At the r2SCAN+rVV10 level, Ru$_3$Zr$_2$Sb$_2$ (space group R3m, No. 160) (no spin) shows a ρ$_{calc}$ of 9.50 g/cm³ and an E$_{coh}$ per atom of 6.08 eV/atom.
According to r2SCAN, BiAgBa (space group P4/nmm, No. 129) has a ρ$_{calc}$ of 7.57 g/cm³, a signed distance to the hull of all other phases (positive above) of 73 meV/atom, an E$_{coh}$ per atom of 3.12 eV/atom and a Fermi-level density of states of 0.06 per eV per atom.
At the r2SCAN+rVV10 level, NaCl-type mercury polonide shows a ρ$_{calc}$ of 11.41 g/cm³, a signed distance to the hull of all other phases (positive above) of 56 meV/atom, an E$_{coh}$ per atom of 1.58 eV/atom and a Fermi-level density of states of 0.60 per eV per atom. As measured, it has a density of 11.1 g/cm³ (halite type).
At the r2SCAN level, Na2Ca2Eu (space group P-3m1) shows a ρ$_{calc}$ of 2.21 g/cm³, a signed distance to the hull of all other phases (positive above) of 29 meV/atom, an E$_{coh}$ per atom of 1.67 eV/atom and a Fermi-level density of states of 0.94 per eV per atom.
According to r2SCAN, Li2PtH6 (space group Fm-3m) has a ρ$_{calc}$ of 4.77 g/cm³, a signed distance to the hull of all other phases (positive above) of -52 meV/atom and an E$_{coh}$ per atom of 2.96 eV/atom.
According to r2SCAN, FeB-type lanthanum monosilicide has a ρ$_{calc}$ of 5.35 g/cm³ and an E$_{coh}$ per atom of 5.10 eV/atom. Experimentally, it has a density of 5.386 g/cm³ (orthorhombic, X-ray density).
According to r2SCAN+rVV10, La$_2$BaC$_6$ (space group I4/mmm, No. 139) has a ρ$_{calc}$ of 4.86 g/cm³, a signed distance to the hull of all other phases (positive above) of 72 meV/atom, an E$_{coh}$ per atom of 6.52 eV/atom and a Fermi-level density of states of 0.26 per eV per atom.
According to r2SCAN, hP6-tungsten diboride has a ρ$_{calc}$ of 11.93 g/cm³, an E$_{coh}$ per atom of 7.15 eV/atom and a Fermi-level density of states of 0.107 per eV per atom. When WB2 (hexagonal) is measured, the density is 12.75 g/cm³.
At the r2SCAN level, Ni2Sn (space group P63/mmc) shows a ρ$_{calc}$ of 9.61 g/cm³, a signed distance to the hull of all other phases (positive above) of 84 meV/atom, an E$_{coh}$ per atom of 4.28 eV/atom and a Fermi-level density of states of 0.60 per eV per atom.
At the r2SCAN+rVV10 level, ordered LaSb$_{0.2}$As$_{0.8}$ (space group P4/nmm, No. 129) shows a ρ$_{calc}$ of 6.07 g/cm³, a signed distance to the hull of all other phases (positive above) of 20 meV/atom, an E$_{coh}$ per atom of 5.37 eV/atom and a Fermi-level density of states of 0.05 per eV per atom.
According to r2SCAN, Ta$_3$NdS$_6$ (space group P6$_3$22, No. 182) has a ρ$_{calc}$ of 7.01 g/cm³ and a signed distance to the hull of all other phases (positive above) of 8 meV/atom.
According to r2SCAN, ScPrGe (space group I4/mmm, No. 139) has a ρ$_{calc}$ of 5.66 g/cm³, a signed distance to the hull of all other phases (positive above) of -45 meV/atom and a Fermi-level density of states of 0.48 per eV per atom.